Calculated properties

Si-Si back-bond oxidation of edge Si(OH)F-Si on an H-saturated Si10 cluster mimicking a (100) silicon face, by peroxyacetic acid and HF in water, 3 further explicit waters, etchant at 1 mol/L, its parts already together, multistep oxidation / ωB97M-V/C-PCM//B3LYP-D4 (remark: this method missed its lab check) / Gibbs energy barrier at 25 °C (largest rise from the reactants or any minimum reached first) 66.9 kJ/mol / log10 of the Eyring rate per bond in s⁻¹ (25 °C, 1 mol/L of preassociated etchant) 1.1
(10-10) facet of LaCl3, reaction La(OiPr)3* → La vacancy + La(OiPr)3(g) at a top La atom (originally bonded to 8 Cl), 1.96 nm² cell / ωB97M-V//r2SCAN+rVV10 (remark: not checked against measurements) / desorption energy of the etch product 5.89 eV
single Bi adatom on clean GaAs(110) / HSE06//r2SCAN+rVV10 (remark: the same calculation in r2SCAN+rVV10 missed its lab check on barriers) / hopping diffusion barrier in the easiest direction 0.358 eV / hopping diffusion barrier in the second easiest direction 1.170 eV
a single Au adatom on Ta(110) under 3% of biaxial compression / GGA-PBEsol (remark: the same calculation in r2SCAN+rVV10 missed its lab check on metal adatoms) / adsorption energy from the free atom (negative if bound) -4.597 eV